First-principles data

C12H4F4Cl2O2 (P-1), at 2 GPa by rVV10 → softest optical mode frequency at q = 0 (negative if unstable) 50.81 cm^-1
Sc2MnZrO6 (R3) by rigid-ion Morse (force field) → softest optical mode frequency at q = 0 (negative if unstable) 165.1 cm^-1
VNi$_{2}$Al (P4/mmm, No. 123), (001) plane strained biaxially by +1% by DFT-r2SCAN → softest optical mode frequency at q = 0 (negative if unstable) 170.1 cm^-1
HfTiV2N4 (Pmm2) by PET-OMat-S (machine-learned potential) → softest optical mode frequency at q = 0 (negative if unstable) -207.6 cm^-1
MgIrRhAl (F$\bar{4}$3m, No. 216) by DFT (LDA) → softest optical mode frequency at q = 0 (negative if unstable) 179.4 cm^-1
WZnGa2 (I-4m2) by DFT-PBEsol → softest optical mode frequency at q = 0 (negative if unstable) 75.87 cm^-1
FePb2SeTe2 (C2/m) by MACE-MPA-0 (machine-learned potential) → softest optical mode frequency at q = 0 (negative if unstable) 28.10 cm^-1
ZrSc$_{5}$AlAs$_{2}$ (Amm2, No. 38) by PET-MAD-S 1.6 (machine-learned potential) → softest optical mode frequency at q = 0 (negative if unstable) 92.54 cm^-1
Ag$_{9}$Pt (Pmmm, No. 47) by GFN1-xTB (tight binding) → softest optical mode frequency at q = 0 (negative if unstable) 25.06 cm^-1
Zr$_{3}$In$_{2}$Ga (P4/mmm, No. 123) by DFT-PBEsol → softest optical mode frequency at q = 0 (negative if unstable) 77.46 cm^-1
HfRuIn5 (P4/mmm) by DFT-PBEsol → softest optical mode frequency at q = 0 (negative if unstable) 78.76 cm^-1
CuBeSe$_{2}$ (I$\bar{4}$2d, No. 122) by PET-OMat-S (machine-learned potential) → softest optical mode frequency at q = 0 (negative if unstable) 77.86 cm^-1